First-principles data

| Crystal | System | Method | Remark | ¹⁷O C_Q [MHz] |
|---|---|---|---|---|
| amorphous InGaZnO4 of low density (5.24 g/cm³) | O atom (bonded to 2 Ga and 1 Zn; 2.87 Å from the defect) at an O vacancy holding one H (charge -1; as H on metal; the missing O was bonded to 2 In and 2 Zn; nearest metals In at 1.7 Å, Zn at 1.8 Å, In at 2.1 Å, Zn at 2.3 Å and Ga at 3.4 Å) | LAK on r²SCAN geometries | such values missed their lab check; a learned potential made the glass; it may ionize in a larger cell; metals trap two of the electrons, and in HSE06 such forms are almost never as stable as charge +1 | 4.67 |